## H-capped silicon (100)-(2×1) surface, one H on each atom of the dimers, reaction PH2(tBu) → PH(tBu)* + H* (opening one of the surface's Si-Si bonds; PH2(tBu) = (tert-butyl)phosphine), supercell area 1.18 nm², p_gas = 10 Pa
transition-state theory on r²SCAN+rVV10 results
remark: this method missed its lab check on sticking probabilities
Arrhenius activation energy of the reaction from the adsorbed state (250 °C): 1.10 eV
log10 of the prefactor of the reaction from the adsorbed state in s⁻¹ (250 °C): 12.1
log10 of the rate constant of the reaction from the adsorbed state in s⁻¹ (250 °C): 1.6
log10 of the reverse rate constant in s⁻¹ (250 °C): 0.6
log10 of the forward rate per site in s⁻¹, ignoring the reverse reaction (250 °C): -8.2

## polar dissociation of an isolated Nb(SH)2 molecule to Nb(SH)⁺ and SH⁻ by electron impact
r²SCAN-D4//ωB97X-D3(BJ) results
remark: not checked against measurements
thermochemical threshold energy at 0 K: 8.56 eV

## LaRh2P2 [P4/nmm], r2SCAN structure
HSE06 + Boltzmann transport with a constant mean free path results
remark: the same calculation in r2SCAN missed its lab check; so anisotropic that a polycrystal's value can lie far from the mean
apparent carrier density from the size of the mean Hall coefficient at 295 K: 1.58 ×10²² cm⁻³
Hall mobility at 295 K per nm of mean free path: 1.99 cm²/(V s)

## clean Ir(111), Mo atom (bonded to 6 C, and to 2 Ir of the surface) of intact adsorbed Mo(CO)6, adsorbed at a surface density of 0.98 × 10¹⁴ per cm²
r²SCAN on r²SCAN+rVV10 geometries results
remark: at best metastable, as a reacted form is lower
Bader charge of Mo (ground state): 1.31 e
Bader charge of Mo (with the core hole, counting its charge): 0.97 e
adsorbate's gain of Bader electrons with the core hole (which overstates the charge transfer): 0.95

## the aqueous reaction HF + [SiH(OH)(BH3)(SiH3)]⁻ → [SiF(OH)(BH3)(SiH3)]⁻ + H2, undissociated molecules at 1 mol/L in pure water, no explicit solvent
LC-ωPBE-D3(BJ)/SMD//B3LYP-D4 results
remark: ωB97M-V favors borates' fluorination far too much, to judge by measurements; the continuum hydrates HF too weakly; continuum solvation is poor at so high a charge
Gibbs energy of reaction at 25 °C: -115.9 kJ/mol

## Si (Fd-3m) doped with 0.781 at.% substitutional Bi (3.9×10²⁰ cm⁻³), regularly spaced neutral dopants, constrained to the pristine r2SCAN cell, no SO coupling
r²SCAN results
remark: the same calculation in HSE06 missed its lab check
Fermi level above the valence band edge: 0.904 eV
optical effective mass of the electrons: 0.340 m_e
unscreened plasma energy: 1.25 eV

## gaseous SF5, name: sulfur pentafluoride
CCSD(T)//ωB97X-D3(BJ) results
remark: not checked against measurements
vertical ionization energy: 11.53 eV
vertical electron affinity: 2.40 eV
anion vertical detachment energy: 5.31 eV

## perovskite CaTiO3 with 3 Hf for Ti in 8 formula units, one quasi-random cell, stress-free, space group P1
DD-PBE0 on r²SCAN+rVV10 geometries results
remark: not checked against measurements
calculated band gap: 4.3 eV